Calculated properties

* AuSCl [P-1]: optPBE-vdW formation energy from the elements -0.31 eV/atom
* Ga2Al2PSb3 [Cm]: PET-OMat-S (machine-learned potential) formation energy from the elements -0.20 eV/atom